Computed values

crystal & symmetry & functional & result \\
\hline
Ge$_{2}$Ta$_{2}$Ti & P4/mbm & r2SCAN meta-GGA & average partial charge on titanium by Bader partitioning 1.20 e; average partial charge on tantalum by Bader partitioning 0.74 e; average partial charge on germanium by Bader partitioning -1.34 e \\
HfP2Se6 & R3 & r2SCAN+rVV10 & average partial charge on hafnium by Bader partitioning 2.06 e; average partial charge on phosphorus by Bader partitioning 0.42 e; average partial charge on selenium by Bader partitioning -0.48 e \\
AgCuSe$_{3}$Ti & P2$_{1}$/m & r2SCAN meta-GGA & average partial charge on silver by Bader partitioning 0.40 e; average partial charge on copper by Bader partitioning 0.35 e; average partial charge on titanium by Bader partitioning 1.70 e; average partial charge on selenium by Bader partitioning -0.82 e \\
NiPd$_{4}$Ti$_{5}$ & P4/mmm & r2SCAN meta-GGA & average partial charge on titanium by Bader partitioning 1.25 e; average partial charge on nickel by Bader partitioning -1.30 e; average partial charge on palladium by Bader partitioning -1.24 e \\
C$_{18}$H$_{18}$Cu$_{3}$N$_{18}$Na$_{2}$O$_{6}$ & P-1 & r2SCAN+rVV10 & average partial charge on sodium by Bader partitioning 0.90 e; average partial charge on copper by Bader partitioning 1.14 e; average partial charge on carbon by Bader partitioning 0.27 e; average partial charge on oxygen by Bader partitioning -1.20 e; average partial charge on nitrogen by Bader partitioning -0.22 e; average partial charge on hydrogen by Bader partitioning 0.06 e \\
CN$_{3}$O$_{3}$Sc$_{8}$ & R-3m & r2SCAN meta-GGA & average partial charge on scandium by Bader partitioning 1.67 e; average partial charge on carbon by Bader partitioning -2.17 e; average partial charge on oxygen by Bader partitioning -1.54 e; average partial charge on nitrogen by Bader partitioning -1.98 e \\
FeHfS$_{3}$Tl & Cmcm & r2SCAN meta-GGA & average partial charge on thallium by Bader partitioning 0.69 e; average partial charge on iron by Bader partitioning 0.77 e; average partial charge on hafnium by Bader partitioning 2.09 e; average partial charge on sulfur by Bader partitioning -1.18 e \\
UTiF7 & P21 & r2SCAN+U & average partial charge on uranium by Bader partitioning 2.96 e; average partial charge on titanium by Bader partitioning 2.25 e; average partial charge on fluorine by Bader partitioning -0.74 e \\
BaIn & Cmcm & r2SCAN meta-GGA & average partial charge on barium by Bader partitioning 1.06 e; average partial charge on indium by Bader partitioning -1.06 e \\
BiC$_{2}$STi$_{4}$ & P-6m2 & r2SCAN meta-GGA & average partial charge on titanium by Bader partitioning 1.57 e; average partial charge on carbon by Bader partitioning -2.09 e; average partial charge on bismuth by Bader partitioning -0.78 e; average partial charge on sulfur by Bader partitioning -1.30 e \\
NpO$_{6}$Tl$_{2}$Y & Fm-3m & r2SCAN meta-GGA & average partial charge on thallium by Bader partitioning 0.77 e; average partial charge on yttrium by Bader partitioning 2.28 e; average partial charge on neptunium by Bader partitioning 2.93 e; average partial charge on oxygen by Bader partitioning -1.12 e \\
Cl$_{4}$InLa & Pnma & r2SCAN+rVV10 & average partial charge on lanthanum by Bader partitioning 2.13 e; average partial charge on indium by Bader partitioning 0.82 e; average partial charge on chlorine by Bader partitioning -0.74 e \\